* Sr2GeO2Se2 (C2/m, No. 12): r2SCAN meta-GGA formation enthalpy -2.03 eV per atom
* Li6LuSe8 (Fm-3m, No. 225): HSE06 hybrid DFT formation enthalpy -0.60 eV per atom
* AlRuCo (I4mm, No. 107): DFT (PBEsol) formation enthalpy -0.26 eV per atom
* SiS2 (I4/mcm, No. 140): r2SCAN+D4 formation enthalpy -0.80 eV per atom; vs experimental value: SiS2 (Ibam): formation enthalpy = -250.6 kJ/mol (298 K)
* Cr2MoSe4Te2 (P3m1): MACE-MPA-0 (machine-learned potential) (remark: not the ground state; doubtful: it includes the strain energy of another functional's geometry) formation enthalpy -0.35 eV per atom
* AgKCl3 (R-3c, No. 167), initial space group R-3c: SCAN+rVV10 formation enthalpy -1.30 eV per atom
* Nb4Se3S5 (Cm), Cm order with 50% unlike pairs: DFT-LDA (remark: doubtful: it includes the strain energy of another functional's geometry) formation enthalpy -1.03 eV per atom
* CaCd (Pnma): MACE-MPA-0 (machine-learned potential) formation enthalpy -0.33 eV per atom
* HfPd5 (Cmmm): RPA@r2SCAN formation enthalpy -0.66 eV per atom
* InCd2AgSe4 (I-42m, No. 121): MS0 formation enthalpy -0.52 eV per atom
* MnCrGe (P6_3/mmc, No. 194): DFT (PBEsol) formation enthalpy 0.03 eV per atom
* Ca4PdCuZn2 (P-6m2): rVV10 formation enthalpy -0.32 eV per atom